PBE+D3(BJ) gives a two-dimensional structure of In₆TeSe₂S₃ (Cm, #8) (2 layers) (remark: doubtful) an ionization potential (IP) of 6.01 eV. PBEsol predicts that a Ta₂CS(112̄0) slab (R3̄m, #166) (11.3 Å film) has a surface formation energy of 2.33 J/m^2.